DFT results

A 2D form of CoBrCl was studied in r2SCAN, where its valence band maximum below the vacuum level equals 6.71 eV.